diamond cubic Si [Fd$\bar{3}$m, No. 227], $\mathrm{Ge_{i}}$ defect, net magnetization 1 μB (q = +1), 0 μB (q = 0), metastable geometry for q = +1 by DD-r2SCAN (remark: one charge is never the lowest (negative U); such values missed their lab check) => energy released on relaxing charge state +1 from the equilibrium geometry of charge state 0 to its own 0.26 eV, energy released on relaxing charge state 0 from the equilibrium geometry of charge state +1 to its own 0.32 eV
Si$_2$N$_2$O glass, reaction Si-O + NH3 → Si-NH2 + H-O of one molecule with one Si-O bond, single site chosen for a low-energy transition state: bond length 1.63 Å, Si under attack with 3 O and 1 N neighbors, departing O with 2 Si neighbors and a bond angle of 120° by PBE0-D3(BJ) on r2SCAN+rVV10 geometries (remark: barely checked against measurements; a learned potential made the glass; probably about 0.2 eV too low, to judge by coupled cluster on molecules; the attacked bond doesn't fully break) => transition state energy E$_{TS}$ (referenced to the free gas and pristine glass) 0.24 eV, activation energy relative to the molecule's lowest-energy state next to the bond 1.28 eV